First-principles data

| formula | case | method | result |
|---|---|---|---|
| ferroelectric LiNbO3 | Ir substituting for Nb (Ir(Nb)) | r2SCAN | nearest-neighbor Ir-O distance (charge state +4) 1.82 Å; magnitude of the Ir displacement from its lattice site for defect charge +4 0.16 Å; nearest-neighbor Ir-O distance (charge state +3) 1.82 Å; magnitude of the Ir displacement from its lattice site for defect charge +3 0.14 Å; nearest-neighbor Ir-O distance (charge state +2) 1.85 Å; magnitude of the Ir displacement from its lattice site for defect charge +2 0.12 Å |
| paratellurite (TeO2) | Ir substituting for Te (Ir(Te)) | HSE06 | nearest-neighbor Ir-O distance (charge state +2) 1.76 Å; magnitude of the Ir displacement from its lattice site for defect charge +2 0.34 Å; nearest-neighbor Ir-O distance (charge state +1) 1.76 Å; magnitude of the Ir displacement from its lattice site for defect charge +1 0.34 Å; nearest-neighbor Ir-O distance (charge state 0) 1.82 Å; magnitude of the Ir displacement from its lattice site for defect charge 0 0.26 Å |